We ran rVV10 on rhombohedral ordered ScIn₀.₅Ga₀.₅Se₃ in R3 (under biaxial strain of +1% in the (0001) plane) (remark: doubtful: the gap is so narrow that the bands may be inverted) and found that its hole effective mass (harmonic mean over directions) is 0.637 m₀.
We ran GGA-PBEsol on LaYAl2O6 in I-42m (+1.6% uniaxial strain along [100]) and found that its hole effective mass (harmonic mean over directions) is 1.054 m₀, its energy difference ΔE with respect to the unstrained lattice is 2.446 meV per atom and its uniaxial normal stress (compression negative) is 4.643 GPa.
When orthorhombic ordered CaZr₀.₅Ti₀.₅O₃ in Amm2 is calculated with rSCAN (remark: doubtful), the hole effective mass (harmonic mean over directions) is 1.624 m₀.
We ran GGA-PBEsol on tetragonal La₂YAl₃O₉ in P4/mmm (under biaxial strain of +1.5% in the (001) plane) (remark: doubtful) and found that its hole effective mass (harmonic mean over directions) is 0.901 m₀.
We ran GGA-PBE on elpasolite Rb2KScF6 in Fm-3m (remark: doubtful) and found that its hole effective mass (harmonic mean over directions) is 5.602 m₀.
We ran GGA-PBEsol on cubic KCdF3 in Pm-3m (at 6 GPa) (remark: doubtful) and found that its hole effective mass (harmonic mean over directions) is 0.900 m₀.
When rhombohedral InAlO₃ in R32 is calculated with TPSS (remark: doubtful), the hole effective mass (harmonic mean over directions) is 1.820 m₀.
We ran RPBE on LiInAsCl in R3m (remark: doubtful) and found that its hole effective mass (harmonic mean over directions) is 0.202 m₀.
When rhombohedral Li₂PbTeO₆ in R3 is calculated with GGA-PBE (remark: doubtful), the hole effective mass (harmonic mean over directions) is 2.607 m₀.
We ran GGA-PBEsol on monoclinic ScTaO₄ in P2₁ ((100) biaxial strain, ε∥ = +4.5%, ε⊥ = 0) and found that its hole effective mass (harmonic mean over directions) is 1.143 m₀, its energy difference ΔE with respect to the unstrained lattice is 57.11 meV per atom and its average in-plane stress (σxx + σyy)/2 (tensile > 0) is 16.24 GPa.
When rhombohedral YGa₃O₆ in R3 (under biaxial strain of -1% in the (0001) plane) is calculated with r2SCAN+D3(BJ)-ATM (remark: doubtful), the hole effective mass (harmonic mean over directions) is 2.677 m₀.
When rhombohedral MgCaO₂ in R-3m (under biaxial strain of +1% in the (11-20) plane) is calculated with GGA-PBEsol, the hole effective mass (harmonic mean over directions) is 0.858 m₀, the energy difference ΔE with respect to the unstrained lattice is 1.759 meV per atom and the average in-plane stress (σxx + σyy)/2 (tensile > 0) is 2.711 GPa.
When monoclinic LaLuO₃ in C2/m is calculated with GGA-PBE (remark: doubtful), the hole effective mass (harmonic mean over directions) is 2.485 m₀.
We ran r2SCAN+rVV10 on rhombohedral ordered AlIn₀.₅Ga₀.₅Se₃ in R3 and found that its hole effective mass (harmonic mean over directions) is 0.525 m₀.
We ran vdW-DF-C09 on orthorhombic SnPbO₂ in Cmc2₁ (under biaxial strain of +1.5% in the (001) plane) (remark: doubtful) and found that its hole effective mass (harmonic mean over directions) is 2.174 m₀.
We ran WC on monoclinic ordered Ta₀.₅Nb₀.₅VO₅ in Pm ((100) biaxial strain, ε∥ = +1%, ε⊥ = 0) and found that its hole effective mass (harmonic mean over directions) is 4.015 m₀.
We ran rev-vdW-DF2 on orthorhombic SiSe₂ (under biaxial strain of -0.5% in the (100) plane) and found that its hole effective mass (harmonic mean over directions) is 1.213 m₀.
We ran DFT-LDA on TiSiO4 in P2 (remark: doubtful) and found that its hole effective mass (harmonic mean over directions) is 2.219 m₀.
When orthorhombic ZrSi₂O₆ in C222 is calculated with GGA-PBE (remark: doubtful), the hole effective mass (harmonic mean over directions) is 1.971 m₀.
When Cs2NaYCl6 in Fm-3m (at 1 GPa) is calculated with GLLB-SC (remark: doubtful), the hole effective mass (harmonic mean over directions) is 1.945 m₀.
When tetragonal Ba₂AlTaO₆ in P4/mmm is calculated with GGA-PBEsol (remark: doubtful), the hole effective mass (harmonic mean over directions) is 1.487 m₀.
When Na5AuO2S in P4/mmm (-2.4% biaxial strain in the (001) plane) is calculated with GLLB-SC, the hole effective mass (harmonic mean over directions) is 1.702 m₀.
We ran GGA-PBE on SnGeO4 in I-4 (on the lattice of SnSiO4) (remark: doubtful) and found that its hole effective mass (harmonic mean over directions) is 4.065 m₀.
When monoclinic WCrO₆ in Pm is calculated with PBE+D3(BJ) (remark: doubtful), the hole effective mass (harmonic mean over directions) is 3.590 m₀.
We ran GGA-PBEsol on monoclinic NaCu₇O₄ in P2/m and found that its hole effective mass (harmonic mean over directions) is 0.820 m₀.
When trigonal NaAgCl₂ in P-3m1 (under biaxial strain of -2.25% in the (0001) plane) is calculated with GGA-PBEsol (remark: doubtful), the hole effective mass (harmonic mean over directions) is 1.339 m₀.
When orthorhombic CdInGaTe₄ in P222 is calculated with DFT-LDA, the hole effective mass (harmonic mean over directions) is 0.203 m₀.
We ran rev-vdW-DF2 on SeBr in Aea2 (+1.6% biaxial strain in the (010) plane, other dimensions held) and found that its hole effective mass (harmonic mean over directions) is 1.673 m₀, its energy difference ΔE with respect to the unstrained lattice is 1.224 meV per atom and its average in-plane stress (σxx + σyy)/2 (tensile > 0) is 0.573 GPa.
When monoclinic TaVMoO₈ in Cm (pressurized to 10 GPa) is calculated with TASK, the hole effective mass (harmonic mean over directions) is 1.966 m₀.
We ran PBE+D3(BJ) on rhombohedral CsAuF₂ in R-3m (fixed CsAgF₂ cell) (remark: doubtful) and found that its hole effective mass (harmonic mean over directions) is 2.273 m₀.
We ran GGA-PBE on orthorhombic Ge₂SbVO₆ in Amm2 and found that its hole effective mass (harmonic mean over directions) is 1.244 m₀.
We ran PBE+D3(BJ) on ZrPtS4 in P2/m (-1% uniaxial strain along [010]) and found that its hole effective mass (harmonic mean over directions) is 0.545 m₀, its energy difference ΔE with respect to the unstrained lattice is 0.960 meV per atom and its uniaxial normal stress (compression negative) is -1.514 GPa.